With HISS, we obtain for the (10-11) facet of SrAg2Te2 (No. 164) (film thickness 10.6 Å) a valence band maximum below the vacuum level of 5.03 eV.
Calculations on the (100) facet of zircon-type HoVO4 (film thickness 7.1 Å) with DFT-PBEsol yield a valence band maximum below the vacuum level of 6.41 eV.
With SCAN+rVV10, we obtain for a sheet of Sn2GeS2Se4 (C2/m) (1 layer) a valence band maximum below the vacuum level of 6.19 eV.
With DFT (LDA), we obtain for the (010) surface of Al2SSe2 (Imm2) (11.3 Å film) a valence band maximum below the vacuum level of 6.40 eV.
With DFT-r2SCAN, we obtain for the (100) facet of Rb2RuCl5Br (No. 107) (film thickness 14.1 Å) a valence band maximum below the vacuum level of 6.14 eV.
With DFT-HSE06, we obtain for a (010) film of YAlO3 (about 11 Å thick (on the ordered crystal's own axes), with Se for the outermost O) a valence band maximum below the vacuum level of 5.90 eV.
Calculations on the (110) facet of Al2SiTe (No. 122) (film thickness 10.5 Å) with DFT-PBEsol yield a valence band maximum below the vacuum level of 4.93 eV.
Calculations on the (100) facet of ordered Cd0.4Zn0.6S0.4Se0.6 (No. 44) (film thickness 8.0 Å) with DFT-PBEsol yield a valence band maximum below the vacuum level of 5.70 eV.
Calculations on the (110) facet of CuIrS2 (No. 11) (film thickness 12.2 Å) with DFT-PBEsol yield a valence band maximum below the vacuum level of 5.28 eV.
With DFT-r2SCAN, we obtain for the (010) surface of InAl2AsSb2 (Imm2) (12.9 Å film) a valence band maximum below the vacuum level of 5.14 eV.
Calculations on the (11-20) facet of BaCeN2 (No. 194) (film thickness 7.3 Å) with DFT-r2SCAN yield a valence band maximum below the vacuum level of 1.93 eV.
With r²SCAN+rVV10, we obtain for a two-dimensional (2D) nanosheet of CoCl3 (No. 162) (3L) a valence band maximum below the vacuum level of 7.11 eV.